Within r2SCAN meta-GGA, the (100) surface of B16BiAs8P7 (I-4) is found to have an E_vac − EF of 5.11 eV.